- unsupported 6-cation-layer HfO2 (010) slab cleaved from the monoclinic P21/c phase, with 1 adsorbed NH3 per face in a 26 Å² surface unit cell: PBEsol on r2SCAN+rVV10 geometries (remark: not checked against measurements; sensitive to the arrangement of H) absolute vacuum-level difference between the two surfaces 0.01 eV